{"compound": "LaLuSe3 (lanthanum lutetium selenide)", "space_group": "Pnma, no. 62", "method": "r²SCAN", "static dielectric constant": 19}